defect chalcopyrite cadmium gallium telluride (I-4, no. 82) by DFT (r2SCAN) -> lowest zone-center optical phonon frequency (negative if imaginary) 51.92 cm^-1, average lattice thermal conductivity at 300 K 3.546 W/m·K, κ_lat ⊥ c at 300 K 3.287 W/m·K, κ_ph ∥ c at 300 K 4.062 W/m·K, average lattice thermal conductivity of the isotopically pure crystal at 300 K 3.600 W/m·K
Hf2Ti2O (P4/mmm), +2% uniaxial strain along [110] by PET-OMAD-S (machine-learned potential) -> lowest zone-center optical phonon frequency (negative if imaginary) 125.2 cm^-1
monoclinic BaO4 (P2/m, no. 10) by DFT-LDA -> lowest zone-center optical phonon frequency (negative if imaginary) -48.02 cm^-1
TiSiO4 (P63mc) by optPBE-vdW -> lowest zone-center optical phonon frequency (negative if imaginary) -56.60 cm^-1
YZnPO (R-3m) by hybrid DFT (HSE06) -> lowest zone-center optical phonon frequency (negative if imaginary) 91.24 cm^-1
Pt3Hg2 (P-3m1) by DFT (PBEsol) -> lowest zone-center optical phonon frequency (negative if imaginary) 31.40 cm^-1
trigonal Pb5ZnS6 (P-3m1, no. 164) by SevenNet-l3i5 (machine-learned potential) -> lowest zone-center optical phonon frequency (negative if imaginary) -68.02 cm^-1
cubic Sr2VWO6 (Fm-3m, no. 225) by DFT (PBEsol) (remark: not the ground state) -> lowest zone-center optical phonon frequency (negative if imaginary) 74.47 cm^-1